SnSiO4 (Cmmm), (010) surface, 6.5 Å film by DFT-LDA => theoretical E_gap 1.42 eV
AuSe, (010)-oriented slab, thickness ~8 Å, Cu replacing the outermost Au atoms by DFT-LDA => WF 4.97 eV
wurtzite CdTe (P63mc), (11-20) surface, 13.8 Å film by PBE+D3(BJ) => electron affinity χ 3.89 eV [measured: CdTe (F-43m): electron affinity 4.5 eV (300 K)]
Bi2Sb2Se3TeS2 (Pm) by PBEsol+D3 (remark: doubtful: it includes the strain energy of another functional's geometry) => heat of formation -0.30 eV atom⁻¹
zinc-blende SnGe(110) surface, H-terminated 8.8 Å slab by AM05 => E_vac − E_VBM 4.40 eV
YBi3Se4 (Pm-3m) by DFT (PBEsol) => heat of formation -0.51 eV atom⁻¹
wurtzite GaSb(10-10) surface (P63mc), 3.8 Å thick by DFT (PBE) => surface energy per unit area 0.33 J/m2
TiSnS4 (C2/m), free-standing 2D crystal, 2L by r2SCAN meta-GGA => electron affinity χ 6.40 eV
RuCoPt3Al5 (Amm2) by DFT (PBEsol) => electronic density of states near the Fermi level (within about 0.4 eV) 0.415 states/eV per atom, spin polarisation in the vicinity of the Fermi level 2.98 %, largest local magnetic moment (spin contribution) 0.205 μ_B
KLaTi2O6 (P4/mmm), Ca on the K site, 1 in every 4 substituted by DFT (PBEsol) (remark: doubtful: it includes the strain energy of another functional's geometry) => ΔE_sub -1.73 eV
W3MoS4Se4 (Pm), P on the S site (site 1 of 4), 1 in every 8 substituted by rev-vdW-DF2 => theoretical largest eigenvalue gap in the neighborhood of the Fermi level 0.343 eV, theoretical electronic gap between occupied and empty levels 0.000 eV
KNaNiF6 (F-43m) by MS2 => mean atomic volume 13.4 A^3/atom
Hf4AuCu(100) surface (C2/m), 5.7 Å thick by DFT (PBE) => surface energy per unit area 2.61 J/m2
NaAgClBr (R3m) by DFT (PBEsol) => lattice parameter a 4.058 Å, lattice parameter c 19.11 Å, ρ_calc 4.500 g/cm^3, average nearest-neighbor distance ⟨d_NN⟩ 2.791 Å, shortest interatomic distance d_min 2.783 Å
CoSb2O6 (P42/mnm), (100) surface, 9.3 Å film by DFT (PBEsol) => WF 6.32 eV
purple plague (Al2Au) (Fm-3m), (111) slab, 13.9 Å thick by DFT-LDA => WF 4.48 eV